Calculated properties

compound & symmetry & system & theory & remark & result \\
\hline
C & Fd-3m & interstitial Zn, charge +2, no free-carrier scattering, 1e20 defects/cm³ & r2SCAN + T-matrix and Boltzmann transport & this method missed its lab check on dopants that give free carriers; may not be converged in the phonon mesh & lattice thermal conductivity at 300 K (with only the defect's force-constant change, as if it had no mass) 394 W/(m K) \\
zinc-blende CSi & - & B interstitial defect, +3 charge state, 1 × 10²⁰ defects per cm³, excluding phonon scattering by free carriers & HSE06 (partly with r2SCAN force constants) + T-matrix and Boltzmann transport & the same calculation in r2SCAN missed its lab check on dopants that give free carriers; the defect's scattering is probably a little low; may not be converged in the phonon mesh & lattice thermal conductivity at 300 K (free paths limited by boundaries to 20 nm) 30.4 W/(m K); lattice thermal conductivity at 300 K (free paths limited by boundaries to 100 nm) 74.4 W/(m K); lattice thermal conductivity at 300 K (free paths limited by boundaries to 1000 nm) 172 W/(m K) \\